Task: estimate the Meep, on r2SCAN result for GeHf3 (P42/n) (gap: HSE06).
Answer: best focus (BF) difference between two pitches on the photomask 5.8 nm and dense-line contrast of the mask 96.7 %